| formula | space group | theory | computed band gap [eV] |
|---|---|---|---|
| RhSbSe | P213 | DFT-HSE06 | 1.21 |
| In13Ga3Sb22 | P3m1 | DFT-HSE06 | 0.00 |
| LiAgF4 | I4/mcm | DFT-HSE06 | 3.08 |
| CdZnGe2N4 | Pc | HSE06+D3 | 2.90 |